When a Ga atom (bonded to 4 O; 3.86 Å from the defect) at interstitial H (charge -1; as a hydroxyl; nearest metals Ga at 2.5 Å, Ga at 2.6 Å, Zn at 2.6 Å, Ga at 2.8 Å and Zn at 2.9 Å) in melt-quenched amorphous InGaZnO4 (quench rate 270 K/ps) is calculated with r²SCAN (remark: not checked against measurements; a learned potential made the glass; it may ionize in a larger cell; metals trap two of the electrons, and in HSE06 such forms are almost never as stable as charge +1; without the cell's charged background, about 0.2 eV higher per unit of positive charge; with the core hole its sign may differ), the initial-state contribution to the Ga 1s binding energy shift from the average over Ga atoms in the defect-free film is -0.14 eV and the initial-state Ga 1s core-level binding energy shift relative to the same atom in the defect-free structure is 0.04 eV.
We ran HSE06 ΔSCF on r²SCAN+rVV10 geometries on a surface Hf atom (bonded to 6 O, and to Cl of the adsorbate; 1.0 Å below the adsorbate-free surface's top heavy atom) beside reacted MoO2Cl2 (split into ClMoO2 (on Hf and O) and Cl (on Hf)) on pristine monoclinic HfO2(001) (θ = 0.95 nm⁻²) (remark: its lab check passed, but had no case like this; the surface is metastable, as it has a lower form; other products may be lower; less sure for a transition metal in a compound) and found that its Hf 4f7/2 binding energy shift relative to the substrate peak is -0.12 eV.
When the point defect V_Si in low quartz (SiO2) (total magnetization (μB): 1 for q = -3, 0 for q = -4, metastable minimum for q = -4) is calculated with HISS (remark: an unsure charge correction; one vibration describes it poorly; such values missed their lab check), the effective phonon energy ħΩ in charge state -3, along the -3/-4 configuration coordinate is 18 meV, the Huang–Rhys factor in charge state -4, starting from the geometry of charge state -3 is 54, the effective phonon energy ħΩ in charge state -4, along the -3/-4 configuration coordinate is 36 meV and the emission FWHM at 0 K for electron capture in charge state -3 is 0.51 eV.
We ran PBEsol ΔSCF on r²SCAN+rVV10 geometries on a C atom (in C7H9Ru; bonded to 3 C and Ru) of the adsorbed product of the step Ru(EtCp)2 → Ru(EtCp)* + EtCp* on 0.25 ML O(hcp)/Ru(0001)-(2×2) (θ = 0.99 nm⁻²) (remark: not checked against measurements; the product may have lower forms) and found that its core-level C 1s binding-energy shift (relative to C bonded to 3 C and Ru in gaseous Ru(EtCp)2, after adding the adsorbate-free surface's work function) is 0.14 eV.
We ran r²SCAN+rVV10 on the etch step (*Si)GeH2F + HF(g) + H2O(g) → *SiH + GeH2F2(g) + H2O(g) (HF breaking the last Ge-Si back bond, with H2O as the proton's relay) on Si(111) with a monolayer of H (one on each outermost Si atom) (cell area 1.15 nm²) and found that its Ge-F distance at the transition state (a bond that the reaction forms) is 1.91 Å, its O-H distance at the transition state (a bond that the reaction forms) is 1.00 Å, its Si-H distance at the transition state (a bond that the reaction forms) is 1.82 Å, its scissile F–H bond length in the transition structure is 1.62 Å, its scissile O–H bond length in the transition structure is 1.35 Å and its scissile Ge–Si bond length in the transition structure is 2.66 Å.